Calculated properties

Task: estimate the r2SCAN+rVV10 result for CF$_4$ on the dehydroxylated, siloxane-bridged α-quartz SiO$_2$(0001) surface (coverage 0.70 per nm², intact) (remark: not checked against measurements).
Answer: adsorption energy (negative if bound) -0.21 eV

Q: What does HSE06 on r2SCAN geometries give for an O atom (bonded to 3 In and 1 Zn; 3.95 Å from the defect) at interstitial H (charge -1; as H on metal; nearest metals Zn at 1.7 Å, Zn at 1.7 Å, In at 2.5 Å, Ga at 3.0 Å and Zn at 3.2 Å) in amorphous In-Ga-Zn oxide (In:Ga:Zn = 2:1:1) (remark: such values missed their lab check; a learned potential made the glass; usually not the lowest form at this charge)?
A: The quadrupole coupling C_Q of ¹⁷O is -1.71 MHz.

Task: estimate the r2SCAN+rVV10 + harmonic transition-state theory on rescaled rev-vdW-DF2 geometries and vibrations result for carbon in-diffusion at Rh(110) (1.6 C atoms/nm², from its most stable site up to 2.15 Å deep to that 2.15 to 4.3 Å deep).
Answer: log10 of the rate constant in s⁻¹ (200 °C) -8.4, log10 of the rate constant in s⁻¹ (300 °C) -4.7 and log10 of the rate constant in s⁻¹ (400 °C) -2.1

Task: estimate the r2SCAN + Boltzmann transport result for a (110)-oriented bcc W surface annealed after dosing with 7.9 O atoms per nm² at random positions (mean of 2 samples, 114 Å² surface cell) (remark: this method missed its lab check).
Answer: diffuseness 1 - p of electron scattering (share of drift momentum lost, 0 if specular) 0.568, added resistivity times thickness per surface of a thick film (averaged over current directions) 8.26 μΩ cm nm, added resistivity times thickness per surface of a thick film (current along [001]) 11.06 μΩ cm nm and added resistivity times thickness per surface of a thick film (current along [1-10]) 5.46 μΩ cm nm

Task: estimate the DFT-r2SCAN result for the point defect H$_{\mathrm{i}}$ in GaN (gallium(III) nitride) (in its lowest form at each charge) (remark: not checked against measurements).
Answer: transition level above valence band (+1/-1) 2.22 eV, pressure coefficient of the transition level's height above the valence band (+1/-1) -10 meV/GPa and pressure coefficient of the transition level's depth below the conduction band (+1/-1) 46 meV/GPa

Task: estimate the scalar-relativistic r2SCAN result for the Mn–Ag pair (neutral atoms, isolated) (lowest electronic state found).
Answer: energy of the next electron configuration found above the lowest (0.25 Å apart) 0.50 eV, energy of the next electron configuration found above the lowest (0.35 Å apart) 0.14 eV, energy of the next electron configuration found above the lowest (0.4 Å apart) 0.72 eV, energy of the next electron configuration found above the lowest (0.45 Å apart) 0.71 eV, energy of the next electron configuration found above the lowest (0.5 Å apart) 0.26 eV and energy of the next electron configuration found above the lowest (0.6 Å apart) 0.71 eV

Q: What does DD-r2SCAN give for N on C's site next to interstitial O in 4H-SiC (space group P63mc) (in its lowest form at each charge) (remark: its two charges lie on unlike sites or axes; not checked against measurements)?
A: The transition level above valence band (+1/-1) is 1.95 eV, the pressure coefficient of the transition level's height above the valence band (+1/-1) is 1 meV/GPa and the pressure coefficient of the transition level's depth below the conduction band (+1/-1) is 2 meV/GPa.

Task: estimate the r2SCAN+rVV10 result for MoCl5 adsorbed on a full inhibitor layer of 1,2,4-triazole (bound by triazole → C2H3N3*; 2.6 per nm²), less one molecule per cell, on bare Mo(110) (1.54 nm² cell).
Answer: shortest distance from the molecule's Cl to the surface's Mo 2.46 Å, shortest distance from the molecule's Mo to the surface's Mo 2.71 Å, height of the precursor's Mo above the undisturbed layer's top heavy atom 0.0 Å and net Bader charge of the adsorbed molecule -1.89 e

Task: estimate the rev-vdW-DF2 result for the (111) surface of RhAl (space group Pm-3m) (outer planes as cut: Al/Rh/Al/Rh at depths of 0.0/0.9/1.7/2.6 Å) (remark: not checked against measurements).
Answer: work function 4.62 eV

Q: What does DFT-r2SCAN give for Pd$_3$B (space group Pnma, No. 62) (r2SCAN structure, axes c < a < b)?
A: The ballistic conductance per area (across the (001) plane) is 0.613 ×10¹⁵ S/m², the ballistic conductance per area (across the (100) plane) is 0.451 ×10¹⁵ S/m², the ballistic conductance per area (across the (010) plane) is 0.607 ×10¹⁵ S/m², the ballistic conductance per area (across the (110) plane) is 0.526 ×10¹⁵ S/m², the ballistic conductance per area (across the (101) plane) is 0.560 ×10¹⁵ S/m² and the ballistic conductance per area (across the (011) plane) is 0.630 ×10¹⁵ S/m².

Task: estimate the r2SCAN on r2SCAN+rVV10 geometries result for a C atom (bonded to H, O and 2 C) of intact adsorbed iPrOH on amorphous HfO$_2$ surface with OH at an areal density of 6.7 nm⁻² (coverage 0.84 per nm²) (remark: one small patch, and a learned potential made the glass).
Answer: Bader charge of C (ground state) 0.47 e, Bader charge of C (with the core hole, counting its charge) -0.61 e and adsorbate's gain of Bader electrons with the core hole (which overstates the charge transfer) 0.13

Q: What does PBEsol ΔSCF on r2SCAN+rVV10 geometries give for a C atom (bonded to 3 H and C) of intact adsorbed BuSH on adsorbate-free Ir(111) (coverage 0.98 per nm²) (remark: its lab check passed, but had no case like this)?
A: The core-level C 1s binding energy (from the Fermi level, calibrated to one measured line) is 284.14 eV.

Q: What does TASK on r2SCAN geometries give for Ge (Fd-3m) doped with 0.781 at.% substitutional Bi (3.4×10²⁰ cm⁻³) (periodic array of neutral dopants, at the undoped r2SCAN lattice, no spin-orbit coupling, conduction band edge taken at L) (remark: not checked against measurements)?
A: The energy of the conduction valley at Γ relative to the band edge (undoped host) is -0.077 eV, the change on doping in the energy of the conduction valley at Γ relative to the band edge is 0.016 eV, the energy of the conduction valley at 0.81 of the way from Γ to X relative to the band edge (undoped host) is 0.439 eV and the change on doping in the energy of the conduction valley at 0.81 of the way from Γ to X relative to the band edge is -0.008 eV.

Task: estimate the HSE06 ΔSCF on r2SCAN+rVV10 geometries result for a surface Al atom (bonded to 3 O, and to C of the adsorbate; 0.6 Å above the adsorbate-free surface's top heavy atom) beside reacted AlHMe2 (split into CH3Al (on O), H (on Al) and CH3 (on Al)) on clean α-Al$_2$O$_3$(0001) surface (coverage 0.73 per nm²) (remark: its lab check passed, but had no case like this; other products may be lower).
Answer: core-level Al 2p3/2 binding-energy shift (relative to the substrate's own line) -1.09 eV

Task: estimate the DFT-r2SCAN result for Cl trapped at a vacancy of Sc in Al$_3$Sc (scandium trialuminide) (space group Pm-3m, No. 221) (Cl next to 12 Al, including the vacancy's formation, Cl taken from HCl with release of H2, removed Sc referred to the pure element) (remark: not checked against measurements).
Answer: solution energy (without zero-point energy) 4.26 eV and solution energy (with zero-point energy) 4.24 eV

Q: What does r2SCAN+rVV10 give for antipolar orthorhombic (Pbca) ZrO2 with Mg on 3.12% of the cation sites and compensating vacancies on 1.56% of the O sites (clamped to the polar phase's (111) plane at +2% biaxial strain, in its own lowest orientation, one quasi-random Zr31MgO63 cell) (remark: not checked against measurements)?
A: The energy relative to the polar Pca21 film is 2.9 meV per formula unit.